Simulation summary

| Compound | Space group | Case | Theory | Shortest S–S distance [Å] |
|---|---|---|---|---|
| Mg9Te8S | Cm | close pair | DFT (r2SCAN) | 4.317 |
| Si8Ge7S | Cm | dopants on nearby sites | DFT-PBEsol | 3.274 |